crystal	system	functional	remark	C_Q (e²qQ/h) of ¹⁷O [MHz]	quadrupolar asymmetry
InGaZnO4 (amorphous, quench rate = 3 K/ps)	O atom (neighbours Ga at 1.80 Å (which has 4 O), Zn at 1.94 Å (4 O), Zn at 1.99 Å (5 O); 3.3 Å from the defect) at an O vacancy (charge 0; the missing O was bonded to 2 In, 1 Ga and 1 Zn; nearest metals Ga at 1.5 Å, Zn at 1.8 Å, In at 2.0 Å, In at 2.5 Å and Zn at 3.3 Å)	HSE06 on r²SCAN geometries	such values missed their lab check; a learned potential made the glass	-5.09	0.46